Simulation summary

Compound & Symmetry & Theory & Result \\
\hline
cristobalite-like germanium diselenide & I$\bar{4}$2d, #122 & r2SCAN+rVV10 & first-order pressure coefficient of the electronic gap -188 meV/GPa; calculated change in band gap per unit volumetric strain 3.86 eV; calculated direct band gap deformation potential ∂E$_g$,dir/∂ln V 0.87 eV; B 20.5 GPa \\
YP5 & P21/m & r²SCAN & stiffness matrix element C$_{11}$ 113 GPa; stiffness matrix element C$_{12}$ 38.1 GPa; stiffness matrix element C$_{13}$ 34.7 GPa; stiffness matrix element C$_{22}$ 177 GPa; stiffness matrix element C$_{23}$ 35.8 GPa; stiffness matrix element C$_{33}$ 147 GPa \\
Ca$_8$Sn$_2$Ge (calcium tin germanide) & C2/m, #12 & r²SCAN & volume magnetization μ$_{0M}$ 0.091 T; spin polarization ratio at the Fermi level 53 % \\
CuHTe & P$\bar{1}$, #2 & r2SCAN+rVV10 & unscreened plasma energy of the conduction electrons 4.93 eV; minimum principal-axis bare plasma energy ħω_p,min 0.23 eV; position of the lowest plasmon resonance 2.67 eV; optical transparency window width ΔE above the plasmon 0.00 eV; Q$_{LSP}$ (−ε′/ε″) at 633 nm 0.34; total solar absorptance of an opaque surface 51 % \\
AcThTe$_6$ (actinium thorium telluride) & Amm2, #38 & r2SCAN+rVV10 & Ac 6d electron count per atom (filled states) 2.1; Ac 5f electron count per atom (filled states) 0.5; band center ε_5f − E$_F$ of occupied Ac states -3.72 eV; Th 6d electron count per atom (filled states) 2.5; Th 5f electron count per atom (filled states) 0.6; band center ε_5f − E$_F$ of occupied Th states -2.15 eV \\
LiAg2PbF8 & P1 & HSE06 & calculated E$_g$ 1.28 eV \\
CaLaPd$_2$Ge$_4$ (calcium lanthanum palladium germanide) & Amm2, #38 & r²SCAN & Pd–Ge nearest-neighbor distance 2.46 Å; Ca–Ge nearest-neighbor distance 3.27 Å; La–Pd nearest-neighbor distance 3.27 Å \\
Sc$_2$Zr$_2$CBi$_2$ & I4/mmm, #139 & r²SCAN & shear modulus μ 33.3 GPa; Young modulus 88.1 GPa; negative ratio of transverse to axial strain 0.32; density 7.50 g/cm³; B 82.0 GPa; elastic anisotropy index Aᵁ 1.4 \\
Sc$_2$GaGe$_2$ (scandium gallium germanide) & Immm, #71 & r²SCAN & mean atomic volume 18.6 Å3/atom \\
LaRh2Al10 & Cmcm & r²SCAN & partial DOS of La 5d states at E$_F$ per eV and La atom 0.61; partial DOS of La 4f states at E$_F$ per eV and La atom 0.11; partial DOS of Rh 4d states at E$_F$ per eV and Rh atom 0.28; partial DOS of Al 3p states at E$_F$ per eV and Al atom 0.17 \\
Ba-Y-In compound BaY$_2$In$_2$ & P4/mbm, #127 & r²SCAN & partial DOS of Ba 5d states at E$_F$ per eV and Ba atom 0.64; partial DOS of Y 4d states at E$_F$ per eV and Y atom 0.98; partial DOS of In 5s states at E$_F$ per eV and In atom 0.046; partial DOS of In 5p states at E$_F$ per eV and In atom 0.48 \\
Rb$_2$BiWO$_4$(PO$_4$) & Ibca, #73 & r²SCAN & electron band mass 2.40 m_0 \\